Computed values

Y₃TlRb₄O₈ (R-3m, No. 166) by r²SCAN with spin–orbit coupling => E_g (r2SCAN+SOC) 2.06 eV